monoclinic zirconia (P2₁/c, no. 14), Ir on the Zr site (IrZr), charge -2, spin 1/2, about C1 symmetry, nucleus: Zr with 7 O at 2.06 to 2.29 Å and 1 Ir at 2.83 Å, 2.83 Å from the atom with the most spin by DFT-HSE06 (remark: hardly checked against measurements for such a metal; this charge is never the stable one; the isotropic part is numerically unsure by about 3 MHz; the isotropic part lacks core polarization) → a_iso(⁹¹Zr) 2.68 MHz
gas-phase ligand-exchange reaction HfH(CH₃O)₃ + AlH₃ → HfH₂(CH₃O)₂ + AlH₂(CH₃O) by ωB97X-D3(BJ) → distance between the newly bonded Hf and H atoms in the first product 1.87 Å, MBO of the newly formed Hf–H bond in product 1 0.95, Hirshfeld atomic charge of hafnium in product 1 0.74 e, interatomic distance R(Al-O) of the newly created bond in the second product 1.69 Å, Al–O Mayer bond order in the second product (new bond) 1.17, q_Hirshfeld(Al) in product 2 0.56 e
Ga-Zn-O in the amorphous phase (Ga:Zn at. ratio 1:1), metal with a share of the trapped electrons at an O vacancy holding one H (charge -1; with two electrons trapped on metals) by r2SCAN ΔSCF (remark: not checked against measurements; a learned potential made the glass; some sites may ionize in a larger cell; some sites aren't minima in HSE06; some sites include a lasting rearrangement of the glass) → 1σ spread of the Zn 2p core-level binding-energy shift over 23 sites where that atom is Zn 0.34 eV
amorphous Ga2O3, O atom (bonded to 3 Ga; 3.20 Å from the defect) at interstitial H (charge -1; as H on metal; nearest metals Ga at 1.5 Å, Ga at 2.5 Å, Ga at 2.8 Å, Ga at 3.0 Å and Ga at 3.2 Å) by DFT-r2SCAN (remark: not checked against measurements; a learned potential made the glass; usually not the lowest form at this charge; includes a lasting rearrangement of the glass; without the cell's charged background, about 0.2 eV higher per unit of positive charge; with the core hole its sign may differ) → O 1s binding energy shift without final-state effects, relative to the O average in the defect-free film 0.30 eV, O 1s binding energy shift without final-state effects, relative to the same atom in the absence of the defect -0.01 eV
antiferrodistortive strontium titanate, Os on the Ti site (OsTi), charge +2, spin 1, about C1 symmetry, nucleus: Os with 6 O at 1.87 to 1.96 Å, part of the defect and with the most spin by DD-PBE0 on HSE06 geometries (remark: transition-metal guests' couplings missed their lab check; much of the isotropic part may be the PAW potential's error; the PAW potential made test molecules' isotropic parts too large; some of the distortion may be the host's own; the orbital term is left out, and may be large; the isotropic part lacks core polarization) → ¹⁸⁹Os isotropic hyperfine coupling constant -312 MHz
a-InGaZnO (In:Ga:Zn = 1:2:1), Zn atom (bonded to 4 O; 2.35 Å from the defect) at interstitial H (charge +1; as a hydroxyl; nearest metals Zn at 2.4 Å, Ga at 2.4 Å, In at 2.6 Å, In at 2.6 Å and In at 2.7 Å) by DFT-r2SCAN (remark: not checked against measurements; a learned potential made the glass; without the cell's charged background, about 0.2 eV higher per unit of positive charge; with the core hole its sign may differ) → Zn 1s binding energy shift without final-state effects, relative to the Zn average in the defect-free film 0.12 eV, Zn 1s binding energy shift without final-state effects, relative to the same atom in the absence of the defect 0.28 eV
a shorted capacitor of polar (Pca21) ZrO2 (001) between Ti-ended TiN(111) electrodes, 8 cation planes thick, rock-salt TiN strained to fit the film, abrupt single-domain model, polarization counted from cubic fluorite, with 1/2 N added for each outermost cation at its top interface, polarized toward the top interface by LDA on r2SCAN+rVV10 geometries (remark: not checked against measurements) → through-thickness electric field in the film (positive along P, negative against it) -2.1 MV/cm
amorphous Ga-Zn oxide (Ga:Zn = 5:1), O atom (bonded to 2 Ga and 1 Zn; 3.96 Å from the defect) at interstitial H (charge -1; as H on metal; nearest metals Zn at 1.6 Å, Ga at 1.8 Å, Ga at 2.7 Å, Ga at 2.8 Å and Ga at 2.8 Å) by DFT-r2SCAN (remark: such values missed their lab check; a learned potential made the glass; usually not the lowest form at this charge) → ¹⁷O quadrupole coupling constant (C_Q) 4.67 MHz, electric field gradient asymmetry parameter 0.81
Sc-N bond breaking by HF(aq) plus H₃O⁺(aq) in ScN modeled as a Sc(OH)₂(H₂O)-NHSc(OH)₂(H₂O) cluster, 3 extra explicit H2O, [preassociated etchant] = 1 M, via initial coordination of the entering group to the metal by r2SCAN-D4/SMD//B3LYP-D4 (remark: this method missed its lab check; the metal has fewer neighbors than in many solids, so may react far more easily than its film; the metal may hold too few waters; ωB97M-V's barriers on metals are below measured ones; forms with a further bridge, which can be much lower, were left out) → Gibbs free energy barrier at 25 °C (largest rise from the reactants or any preceding minimum) 38.5 kJ mol⁻¹, log10 of the pseudo-first-order Eyring rate constant per bond in s⁻¹ at 25 °C and 1 mol/L preassociated etchant 6.0
amorphous In-Ga-Zn oxide (In:Ga:Zn = 2:3:1), O atom (neighbours Ga at 1.82 Å (which has 4 O), In at 2.05 Å (5 O), In at 2.15 Å (6 O); 1.91 Å from the defect) at an O vacancy (charge +2; the missing O was bonded to 2 In, 1 Ga and 1 Zn; nearest metals In at 2.3 Å, In at 2.6 Å, Zn at 2.7 Å, Ga at 2.7 Å and In at 3.4 Å) by DFT-r2SCAN (remark: not checked against measurements; a learned potential made the glass; without the cell's charged background, about 0.2 eV higher per unit of positive charge; with the core hole its sign may differ) → O 1s binding energy shift without final-state effects, relative to the O average in the defect-free film 0.77 eV, O 1s binding energy shift without final-state effects, relative to the same atom in the absence of the defect 0.78 eV
cubic gallium phosphide, Ir on the Ga site (IrGa), spin-polarized, total moment 0 μB at charge state 0 and 1 μB at charge state -1, not the lowest-energy structure but a metastable one at charge state -1 by DFT-r2SCAN (remark: the spin is unsure; such values missed their lab check) → full width at half maximum of the emission band at 0 K for electron capture at charge 0 0.12 eV, emission FWHM at 0 K for hole capture in charge state -1 0.13 eV
a-InGaZnO (In:Ga:Zn = 10:1:1), O atom (bonded to 4 In; 3.19 Å from the defect) at an O vacancy (charge 0; the missing O was bonded to 4 In; nearest metals In at 1.4 Å, In at 2.1 Å, In at 2.2 Å, In at 2.5 Å and In at 3.8 Å) by DFT-r2SCAN (remark: such values missed their lab check; a learned potential made the glass; it may ionize in a larger cell) → ¹⁷O quadrupole coupling constant (C_Q) 1.69 MHz, electric field gradient asymmetry parameter 0.61
4H-SiC (P63mc), vanadium (V, which isn't a vacancy) on Si's site next to interstitial C, 4H polytype, charge 0, spin 1/2, on the quasi-cubic site of Si, about Cs symmetry, nucleus: Si with 4 C at 1.85 to 1.89 Å, 3.33 Å from the atom with the most spin, mean of 2 alike by DD-PBE0 on HSE06 geometries → Voronoi atomic spin population ρ 0.035 electrons
SiI₂CH₃* dissociation to SiICH₃* + I* over Si-terminated HfSi(210) (lattice constants b < c < a) by optB88-vdW//rev-vdW-DF2 (remark: not checked against measurements) → reaction energy at infinite separation of the adsorbed species -0.13 eV
wurtzite AlN (P63mc), Zn on Al's site, charge +1, spin 1, about Cs symmetry, nucleus: Al with 4 N at 1.87 to 1.90 Å, 1.9 Å from the atom with the most spin, mean of 2 alike by r2SCAN on HSE06 geometries → aluminum-27 nuclear quadrupole coupling eQV_zz/h 3.22 MHz, Voronoi atomic spin population ρ -0.002 electrons
aqueous [Nb(O2)3(H2O)2]⁻, roughly dodecahedral, singlet, ligand bound by 6 O; ligand, in any protonation state: peroxide by ωB97M-V/SMD//B3LYP-D4 with no outer waters → ε_HOMO -8.861 eV, lowest unoccupied MO energy (orbital may be spatially diffuse) 0.792 eV, continuum solvation energy -388.6 kJ mol⁻¹, electric dipole moment with respect to the center of mass 13.28 D
wurtzite GaN (P63mc), Al on Ga's site next to Cd on Ga's site, charge 0, spin 1/2, about Cs symmetry, nucleus: Ga with 4 N at 1.92 to 1.96 Å, 5.16 Å from the atom with the most spin, mean of 2 alike by r2SCAN on HSE06 geometries → nuclear quadrupole coupling constant (NQCC) of gallium-69 -7.11 MHz, Voronoi atomic spin population ρ 0.002 electrons
atomic Al adsorbed on Al-terminated θ-CuAl2(001) precovered with 8.2 F per nm², 1.83 nm² surface supercell by optB88-vdW//rev-vdW-DF2 (remark: the same calculation in rev-vdW-DF2 missed its lab check on clean surfaces; the surface itself rearranges; may include a further rebuilding of the surface; the clean surface's cell may differ in width) → change in adsorption energy relative to the clean surface (positive = weaker binding) 0.45 eV
C1 N1 Ti2 (I4₁/amd, no. 141), Hf diffusing by the vacancy mechanism, atomically ordered alloy, impurity substituting for titanium and paired with a vacant titanium site by PBEsol on r2SCAN geometries (remark: the same calculation in r2SCAN missed its lab check; diffusion in real samples may be far faster) → diffusion activation energy at the equilibrium vacancy concentration, bulk Ti reference 10.67 eV
bixbyite scandium oxide, F–Mg defect pair (FO–MgSc), global-minimum configuration found for each charge state by DFT-HSE06 (remark: not checked against measurements) → change in defect formation energy at -1.5% volumetric strain under hydrostatic deformation, charge state 0 -18 meV, change in defect formation energy at +1.5% volumetric strain under hydrostatic deformation, charge state 0 12 meV, change in defect formation energy at -2% biaxial strain in the (001) plane, most favorable orientation, charge state 0 -57 meV, change in defect formation energy at +2% biaxial strain in the (001) plane, most favorable orientation, charge state 0 -9 meV, formation energy at -1% strain under [110] uniaxial stress relative to the unstrained crystal, charge state 0, energetically most favourable orientation -12 meV, formation energy at +1% strain under [110] uniaxial stress relative to the unstrained crystal, charge state 0, energetically most favourable orientation -6 meV
aqueous-phase oxidation of the Si-Si bond of SiH₃-SiH₃ (Si cluster model) by H₂O₂, single-step oxidation mechanism, +1 explicit H2O, 1 M etchant by LC-ωPBE-D3(BJ)/SMD//B3LYP-D4 (remark: this method missed its lab check; the change with temperature is unreliable) → log10 of the Eyring rate constant per bond (s⁻¹) at 80 °C and 1 M etchant -10.6
the product complex of the gas-phase ligand exchange WO2Cl2 + Al(C2H5)3 → WO2(C2H5)Cl + Al(C2H5)2Cl, singlet by ωB97M-V//ωB97X-D3(BJ) (remark: not checked against measurements) → H(298 K) − ΣH(free reactants, 298 K) -192.7 kJ mol⁻¹
In-Zn-O in the amorphous phase (In:Zn at. ratio 2:1), O atom (bonded to 2 In and 2 Zn at 1.95 to 2.21 Å), non-defective cell, melt-quench realization 5 by r2SCAN with semicore states (remark: such values missed their lab check; a learned potential made the glass) → ¹⁷O quadrupole coupling constant (C_Q) 1.63 MHz
Ga-Zn-O in the amorphous phase (Ga:Zn at. ratio 2:1), O atom (bonded to 2 Ga and 1 Zn at 1.85 to 1.98 Å), non-defective cell, melt-quench realization 6 by LAK on r2SCAN geometries (remark: such values missed their lab check; a learned potential made the glass; the sign means little, as η is near 1) → ¹⁷O quadrupole coupling constant (C_Q) -4.94 MHz
a-InGaZnO₄ cooled at a rate of 3 × 10¹² K/s, O atom (bonded to 1 In and 3 Zn; 3.30 Å from the defect) at interstitial H (charge -1; as a hydroxyl; nearest metals Zn at 2.5 Å, In at 2.5 Å, Zn at 2.5 Å, In at 2.6 Å and Zn at 2.6 Å) by DFT-r2SCAN (remark: not checked against measurements; a learned potential made the glass; it may ionize in a larger cell; metals trap two of the electrons, and in HSE06 such forms are almost never as stable as charge +1; includes a lasting rearrangement of the glass; without the cell's charged background, about 0.2 eV higher per unit of positive charge; with the core hole its sign may differ) → O 1s binding energy shift without final-state effects, relative to the O average in the defect-free film -0.21 eV, O 1s binding energy shift without final-state effects, relative to the same atom in the absence of the defect 0.04 eV
(110)-oriented silicon with hydrogen surface termination outside the reaction site, band of the antisymmetric deformation of CH3 bonded to Si (2 modes per cell) at the reacting site after the step SiH3CH3(g) → SiH2CH3* + H* (at two bonded surface atoms (bare Si and bare Si)), 1.3 nm² supercell by DFT-PBEsol (remark: not checked against measurements; the product may have lower forms) → absolute IR intensity A per cell (E-field perpendicular to the surface) 1.3 km/mol
hydrogen-passivated (2×1) reconstruction of the germanium (001) surface, outside the reaction site, reaction AsH2* + H* → AsH* + H2(g) (elimination from an adsorbed fragment; the group's H leaves with the other site's H) at the two atoms of one dimer (Ge-AsH2 and Ge-H), surface cell area 2.56 nm² by transition-state theory on RPBE//r2SCAN+rVV10 (remark: not checked against measurements) → log10 of k in 1/s for the activated step at a temperature of 300 °C 1.1, log10 of k in 1/s for the activated step at a temperature of 400 °C 3.1, log10 of k in 1/s for the activated step at a temperature of 500 °C 4.5
H₃PO₄-mediated Si–N bond scission by water at the Si(NH₂)₂-NH unit of the Si(NH₂)₂NH(SiH₂NH)₃ ring (silicon nitride cluster model, aqueous phase), 3 added explicit waters, c(etchant) = 1 mol/L, along the associative path by LC-ωPBE-D3(BJ)/SMD//B3LYP-D4 (remark: this method missed its lab check) → G_rel of the 3rd intermediate (adduct, T = 25 °C, zero at isolated reactants) -32.7 kJ mol⁻¹, free energy ΔG of the fourth reaction intermediate referenced to infinitely separated reactants (adduct, 25 °C) -39.2 kJ mol⁻¹, G_rel of the 5th TS (Si-O bond scission, T = 25 °C, referenced to separated reactants) -4.6 kJ mol⁻¹, ΔG of the fifth intermediate (adduct) vs. separated reactants at 25 °C -60.8 kJ mol⁻¹, ΔG_rel(TS6) vs. separated reactants, H transfer, 25 °C -40.4 kJ mol⁻¹, free-energy change for forming the sixth intermediate (adduct) from the separated reactants at 25 °C -47.2 kJ mol⁻¹
a-Al₂O₃ functionalized with OH at 7.2 groups/nm², Si atom (in a molecule with no bond to the surface; bonded to N and 3 C) of intact adsorbed SiMe3(NEt2), surface coverage 0.90 nm⁻² by r2SCAN ΔSCF on r2SCAN+rVV10 geometries (remark: its lab check passed, but had no case like this; one small patch, and a learned potential made the glass; the surface is metastable, as it has a lower form) → Si 2p3/2 core ionization energy (relative to the vacuum level of the surface with no adsorbate, calibrated using one experimental peak) 105.68 eV
clean θ-TaN(0001) slab terminated in Ta, ordered monolayer of the amine C12H27N (R-NH2 → RNH2*, R = dodecyl), 2-molecule cell, 3.84 molecules/nm² by rev-vdW-DF2 (remark: this kind of calculation missed its lab check; such changes were mostly too negative) → work function change upon coating -2.54 eV
reaction Rh(EtCp)(cod)* → Rh(cod)* + (EtCp)* on Rh(100), cod: 1,5-cyclooctadiene by r2SCAN+rVV10//rev-vdW-DF2 (remark: this method puts whole depositions too far uphill; an adsorbed state has a lower form, perhaps behind a barrier) → reaction energy at infinite separation of the adsorbed species -2.76 eV
MgO (Fm-3m), Ti on Mg's site next to interstitial H, charge -1, spin 1, about C3v symmetry, nucleus: O with 5 Mg at 1.95 to 2.25 Å, 1 H at 2.10 Å and 1 Ti at 2.24 Å, 2.24 Å from the atom with the most spin, mean of 3 alike by r2SCAN on HSE06 geometries → electric quadrupole interaction constant eQV_zz/h of O-17 1.25 MHz, Voronoi atomic spin population ρ 0.044 electrons